{"compound": "clean (101̄0) surface of AlN", "system": "surface Al atom (bonded to 3 N, and to C of the adsorbate; level with the adsorbate-free surface's top heavy atom) beside reacted AlEt3 (split into C4H10Al (on Al and N) and C2H5 (on Al)), 1.08 nm⁻² coverage", "method": "HSE06 ΔSCF on r²SCAN+rVV10 geometries", "remark": "its lab check passed, but had no case like this; its calibration, in a metal, may not carry over; other products may be lower", "core-level Al 2p3/2 binding energy (from the vacuum level of the adsorbate-free surface, calibrated to one measured line) [eV]": 78.32}
{"compound": "H-terminated Ge(100)-(2×1) (one H per dimer atom)", "system": "Al atom (in C2H6Al; bonded to 2 C, and to Ge of the surface) of the adsorbed product of the step Ge-H* + AlMe3 → Ge-AlMe2* + CH4, 0.78 nm⁻² coverage", "method": "PBEsol ΔSCF on r²SCAN+rVV10 geometries", "remark": "its lab check passed, but had no case like this; its calibration, in a metal, may not carry over; the product may have lower forms", "core-level Al 2p3/2 binding energy (from the vacuum level of the adsorbate-free surface, calibrated to one measured line) [eV]": 77.94}
{"compound": "clean α-Al₂O₃(0001)", "system": "surface Al atom (bonded to 3 O, and to Cl of the adsorbate; 0.4 Å above the adsorbate-free surface's top heavy atom) beside the adsorbed product of the step BCl3 → BCl2* + Cl*, 0.73 nm⁻² coverage", "method": "PBEsol ΔSCF on r²SCAN+rVV10 geometries", "remark": "its lab check passed, but had no case like this; its calibration, in a metal, may not carry over; the product may have lower forms", "core-level Al 2p3/2 binding energy (from the vacuum level of the adsorbate-free surface, calibrated to one measured line) [eV]": 79.80}
{"compound": "bare Al(111)", "system": "surface Al atom (bonded to 8 Al, and to O of the adsorbate; level with the adsorbate-free surface's top heavy atom) beside reacted W(CO)6 (split into C6O5W (on Al) and O (on Al)), coverage 0.91 per nm²", "method": "r²SCAN ΔSCF on r²SCAN+rVV10 geometries", "remark": "its lab check passed, but had no case like this; other products may be lower", "core-level Al 2p3/2 binding energy (from the Fermi level, calibrated to one measured line) [eV]": 73.08, "core-level Al 2p3/2 binding-energy shift (relative to the substrate's own line) [eV]": 0.43, "initial-state part of the Al 2p3/2 shift (relative to the substrate's own line) [eV]": 0.33, "final-state (screening) part of the Al 2p3/2 shift (relative to the substrate's own line) [eV]": 0.10}
{"compound": "(101) surface of α-cristobalite SiO₂ with a single-silanol density of 4.9 nm⁻²", "system": "Al atom (bonded to 3 I, and to O of the surface) of intact adsorbed AlI3, 0.61 nm⁻² coverage", "method": "HSE06 ΔSCF on r²SCAN+rVV10 geometries", "remark": "its lab check passed, but had no case like this; its calibration, in a metal, may not carry over", "core-level Al 2p3/2 binding energy (from the vacuum level of the adsorbate-free surface, calibrated to one measured line) [eV]": 80.87}